First-principles data

crystal	symmetry	method	formation energy [eV per atom]
CCaFSb	P2_1/c, no. 14	r²SCAN	-1.8